Simulation summary

Task: estimate the PET-OMat-S (machine-learned potential) result for ordered Ga<sub>0.5</sub>Al<sub>0.5</sub>Sb<sub>0.625</sub>As<sub>0.375</sub> (P3m1).
Answer: shear modulus (Hill average) 30.49 GPa, Young's modulus (Hill average) 76.25 GPa, elastic constant C11 94.58 GPa, elastic constant C12 34.27 GPa, elastic constant C13 22.03 GPa and elastic constant C33 112.3 GPa

Q: What does EAM (force field) give for Ag2AuAl (P4/mmm) (remark: doubtful: it relaxed to a cell whose proportions differ from the given one's by over 8%)?
A: The shear modulus (Hill average) is 30.84 GPa, the Young's modulus (Hill average) is 85.08 GPa, the elastic constant C11 is 182.7 GPa, the elastic constant C12 is 81.01 GPa, the elastic constant C13 is 102.9 GPa and the elastic constant C33 is 128.9 GPa.

Task: estimate the SevenNet-0 (machine-learned potential) result for CrIr2 (Cmcm).
Answer: shear modulus (Hill average) 55.85 GPa, Young's modulus (Hill average) 157.6 GPa, Poisson's ratio (Hill average) 0.411, longitudinal speed of sound in a polycrystal 4.581 km/s, transverse speed of sound in a polycrystal 1.779 km/s and elastic Debye temperature 251.0 K

Task: estimate the SevenNet-l3i5 (machine-learned potential) result for Li4RuO4 (I4/m).
Answer: shear modulus (Hill average) 27.47 GPa, Young's modulus (Hill average) 72.50 GPa, elastic constant C11 107.0 GPa, elastic constant C12 62.27 GPa, elastic constant C13 52.73 GPa and elastic constant C33 72.17 GPa

Q: What does DFT-PBEsol give for Li3NbO4 (I-42m)?
A: The shear modulus (Hill average) is 31.50 GPa, the Young's modulus (Hill average) is 81.25 GPa, the elastic constant C11 is 86.85 GPa, the elastic constant C12 is 53.26 GPa and the elastic constant C13 is 53.30 GPa.

Q: What does DFT-r2SCAN give for Ba2UMnO6 (Fm-3m) (remark: doubtful)?
A: The shear modulus (Hill average) is 54.22 GPa, the Young's modulus (Hill average) is 140.5 GPa, the Poisson's ratio (Hill average) is 0.296, the longitudinal speed of sound in a polycrystal is 5.066 km/s, the transverse speed of sound in a polycrystal is 2.728 km/s and the elastic Debye temperature is 366.6 K.

Q: What does PET-MAD-S 1.6 (machine-learned potential) give for ordered In<sub>1.5</sub>Ga<sub>2.5</sub>C<sub>3</sub> (Pm)?
A: The shear modulus (Hill average) is 55.48 GPa, the Young's modulus (Hill average) is 142.3 GPa, the Poisson's ratio (Hill average) is 0.283, the longitudinal speed of sound in a polycrystal is 5.412 km/s, the transverse speed of sound in a polycrystal is 2.978 km/s and the elastic Debye temperature is 405.2 K.

Task: estimate the MACE-MPA-0 (machine-learned potential) result for CoMn<sub>2</sub>Ni<sub>9</sub> (P4/mmm).
Answer: shear modulus (Hill average) 101.5 GPa, Young's modulus (Hill average) 259.9 GPa, elastic constant C11 289.5 GPa, elastic constant C12 151.9 GPa, elastic constant C13 148.8 GPa and elastic constant C33 291.7 GPa

Task: estimate the MACE-MPA-0 (machine-learned potential) result for MnPtO3 (R-3).
Answer: shear modulus (Hill average) 47.79 GPa, Young's modulus (Hill average) 131.2 GPa, Poisson's ratio (Hill average) 0.372, longitudinal speed of sound in a polycrystal 5.306 km/s, transverse speed of sound in a polycrystal 2.393 km/s and elastic Debye temperature 352.3 K

Task: estimate the PET-OMat-S (machine-learned potential) result for W2Cu5Pt7Au2 (I-42m).
Answer: shear modulus (Hill average) 51.20 GPa, Young's modulus (Hill average) 141.6 GPa, elastic constant C11 296.8 GPa, elastic constant C12 149.8 GPa, elastic constant C13 167.9 GPa and elastic constant C33 244.9 GPa

Task: estimate the SevenNet-l3i5 (machine-learned potential) result for Ni3RhPt4 (I4/mmm).
Answer: shear modulus (Hill average) 81.16 GPa, Young's modulus (Hill average) 218.2 GPa, elastic constant C11 373.3 GPa, elastic constant C12 144.1 GPa, elastic constant C13 198.0 GPa and elastic constant C33 281.3 GPa

Q: What does PET-OMat-S (machine-learned potential) give for ordered In<sub>0.5</sub>Ga<sub>2.5</sub>BAs<sub>4</sub> (R3m)?
A: The shear modulus (Hill average) is 38.19 GPa, the Young's modulus (Hill average) is 95.97 GPa, the elastic constant C11 is 112.8 GPa, the elastic constant C12 is 39.95 GPa, the elastic constant C13 is 34.71 GPa and the elastic constant C33 is 150.2 GPa.